Simulation summary

The (110) surface of Sc3Co2Pd [#123] (8.9 Å thick) was studied in SevenNet-0 (machine-learned potential), where its surface energy equals 1.21 J m-2.
Within PET-OMat-S (machine-learned potential), the (110) surface of ScPtNiSn [F-43m] (4.5 Å film) is found to have a surface energy of 0.95 J m-2.
The (11-20) surface of HgAs2 [#164] (7.4 Å thick) was studied in DFT-HSE06 (remark: doubtful: it includes the strain energy of another functional's geometry), where its surface energy equals 0.02 J m-2.
Within DFT-HSE06, the (100) surface of TaPt2Ni [#59] (8.8 Å thick) (remark: doubtful: it includes the strain energy of another functional's geometry) is found to have a surface energy of 2.22 J m-2.
The (110) surface of FeRh5Ga4 [P4/mmm] (4.2 Å film) was studied in AM05 (remark: doubtful: it includes the strain energy of another functional's geometry), where its surface energy equals 1.87 J m-2.
Within PET-OMAD-S (machine-learned potential), the (100) surface of Ti7Rh [Immm] (4.6 Å film) is found to have a surface energy of 2.05 J m-2.
Within r2SCAN+D3(BJ), the (101) surface of Ba4AsP [#123] (17.6 Å thick) is found to have a surface energy of 0.47 J m-2.
The (010) surface of Ga4Se3Te3 [#8] (4.0 Å thick) was studied in PET-OMAD-S (machine-learned potential), where its surface energy equals 0.26 J m-2.
Within DFT-r2SCAN, the (010) surface of AlSb [Cm] (8.0 Å film) (remark: doubtful: it includes the strain energy of another functional's geometry) is found to have a surface energy of 0.11 J m-2.
The (111) surface of Ba2OsH6 [#225] (18.4 Å thick) was studied in WC (remark: doubtful: it includes the strain energy of another functional's geometry), where its surface energy equals 0.42 J m-2.
Within DFT (LDA), the (010) surface of MgVO3 [Cmcm] (15.2 Å film) (remark: doubtful: it includes the strain energy of another functional's geometry) is found to have a surface energy of 0.90 J m-2.
The (100) surface of YGe3 [#63] (6.0 Å thick) was studied in DFT-r2SCAN, where its surface energy equals 1.25 J m-2.
Within DFT-r2SCAN, the (001) surface of rock-salt gallium(II) telluride [#225] (17.4 Å thick) is found to have a surface energy of 0.21 J m-2.
Within DFT (LDA), the (100) surface of InAl8 [#139] (13.2 Å thick) (remark: doubtful: it includes the strain energy of another functional's geometry) is found to have a surface energy of 0.96 J m-2.
The (11-20) surface of MgHgI2 [#166] (12.3 Å thick) was studied in DFT-r2SCAN, where its surface energy equals 0.10 J m-2.
Within r2SCAN+SOC, the (101) surface of palladium monoselenide [#131] (6.3 Å thick) (remark: doubtful: it includes the strain energy of another functional's geometry) is found to have a surface energy of 0.52 J m-2.
Within HISS, the (11-20) surface of Cs3Cl2Br [P-3m1] (12.4 Å film) (remark: doubtful: it includes the strain energy of another functional's geometry) is found to have a surface energy of 0.19 J m-2.
Within DFT-r2SCAN, the (110) surface of Sc5Ru4In [#123] (9.1 Å thick) is found to have a surface energy of 1.85 J m-2.
Within optPBE-vdW, the (110) surface of TiMnFePt [#216] (6.4 Å thick) (remark: doubtful: it includes the strain energy of another functional's geometry) is found to have a surface energy of 2.04 J m-2.
The (010) surface of SrAgVTe3 [#11] (8.4 Å thick) was studied in DFT-PBEsol, where its surface energy equals 0.55 J m-2.
Within DFT-PBEsol, the (100) surface of LiAgMoO4 [#82] (12.6 Å thick) is found to have a surface energy of 0.27 J m-2.
The (110) surface of RbKMnF6 [#216] (11.8 Å thick) was studied in DFT-HSE06, where its surface energy equals 0.15 J m-2.
The (100) surface of HfPtPd2 [#139] (4.0 Å thick) was studied in DFT-HSE06 (remark: doubtful: it includes the strain energy of another functional's geometry), where its surface energy equals 1.96 J m-2.
Within r2SCAN+rVV10, the (101) surface of Co4PdAl5 [#123] (5.5 Å thick) (remark: doubtful: it includes the strain energy of another functional's geometry) is found to have a surface energy of 2.58 J m-2.
Within DFT-r2SCAN, the (110) surface of CrMoAs2 [#26] (8.7 Å thick) (remark: doubtful: it includes the strain energy of another functional's geometry) is found to have a surface energy of 0.94 J m-2.
Within PET-MAD-S 1.6 (machine-learned potential), the (010) surface of NaSnF2Cl [#11] (9.9 Å thick) is found to have a surface energy of 0.24 J m-2.
Within PET-OMAD-S (machine-learned potential), the (100) surface of Hf2Ga2Al [#43] (4.7 Å thick) is found to have a surface energy of 1.73 J m-2.
Within MACE-MPA-0+D3(BJ) (machine-learned potential), the (11-20) surface of CaSnTeO6 [P312] (10.6 Å film) is found to have a surface energy of 1.50 J m-2.
Within MACE-MPA-0 (machine-learned potential), the (100) surface of Mg2AgAlS4 [#121] (5.7 Å thick) is found to have a surface energy of 0.80 J m-2.
The (100) surface of CaPtGe [#44] (10.8 Å thick) was studied in DFT-r2SCAN, where its surface energy equals 1.14 J m-2.
Within rev-vdW-DF2, the (11-20) surface of W3MoC4 [#187] (7.2 Å thick) (remark: doubtful: it includes the strain energy of another functional's geometry) is found to have a surface energy of 4.13 J m-2.
The (100) surface of FePt8 [I4/mmm] (8.3 Å film) was studied in MEAM (force field), where its surface energy equals 2.37 J m-2.